{"compound": "Pb4 Th5", "space_group": "P6₃/mcm", "system": "Pb–Th exchange defect, charge: 0", "method": "r2SCAN", "formation energy of a close antisite pair [eV]": 2.48}
{"compound": "211 MAX phase Ti₂AlC", "system": "Al–Ti exchange defect, charge: 0", "method": "r2SCAN", "formation energy of a close antisite pair [eV]": 3.07}
{"compound": "YCo4B", "space_group": "P6/mmm", "system": "B and Co on each other's sites, charge: 0", "method": "r2SCAN", "formation energy of a close antisite pair [eV]": 1.65}
{"compound": "nevskite (bismuth monoselenide)", "system": "Bi–Se exchange defect, charge: 0", "method": "r2SCAN+rVV10", "formation energy of a close antisite pair [eV]": 0.15}
{"compound": "Cu5 Mg8 Y5", "space_group": "Pmma", "system": "Mg–Y exchange defect, charge: 0", "method": "r2SCAN", "formation energy of a close antisite pair [eV]": 0.78}
{"compound": "YCo9Si4", "space_group": "I4/mcm", "system": "Co and Si on each other's sites, charge: 0", "method": "r2SCAN", "formation energy of a close antisite pair [eV]": 1.02}
{"compound": "BeSiAsP", "space_group": "Cc", "system": "Be and Si on each other's sites, charge: 0", "method": "r2SCAN", "formation energy of a close antisite pair [eV]": 1.03}
{"compound": "Ca1 Ni3", "space_group": "R-3m", "system": "Ca–Ni exchange defect, charge: 0", "method": "r2SCAN", "formation energy of a close antisite pair [eV]": 2.50}
{"compound": "D03 Fe₃Co", "system": "Co–Fe exchange defect, charge: 0", "method": "r2SCAN", "formation energy of a close antisite pair [eV]": -0.20}
{"compound": "In4 Rh2 Y5", "space_group": "Pbam", "system": "In–Rh exchange defect, charge: 0", "method": "r2SCAN", "formation energy of a close antisite pair [eV]": 1.52}
{"compound": "MgZn3O4", "space_group": "Pmn21", "system": "Mg and Zn on each other's sites, charge: 0", "method": "r2SCAN", "formation energy of a close antisite pair [eV]": 0.02}
{"compound": "VRh3", "space_group": "Pm-3m", "system": "Rh and V on each other's sites, charge: 0", "method": "r2SCAN", "formation energy of a close antisite pair [eV]": 1.68}
{"compound": "Ge1 Si1 Ti2", "space_group": "Amm2", "system": "Ge–Si exchange defect, charge: 0", "method": "r2SCAN", "formation energy of a close antisite pair [eV]": -0.04}
{"compound": "n = 2 Ruddlesden–Popper Sr₃Ti₂O₇", "system": "Sr–Ti exchange defect, charge: 0", "method": "r2SCAN", "remark": "ends as another defect, in which an exchanged atom lies far from the site that it was given", "formation energy of a close antisite pair [eV]": 5.56}
{"compound": "B3 O9 Sc1 Sr3", "space_group": "R-3", "system": "Sc–Sr exchange defect, charge: 0", "method": "r2SCAN", "formation energy of a close antisite pair [eV]": 1.66}
{"compound": "Al1 Cu1 S1 Se1", "space_group": "I2₁2₁2₁", "system": "Al–Cu exchange defect, charge: 0", "method": "r2SCAN", "formation energy of a close antisite pair [eV]": 1.33}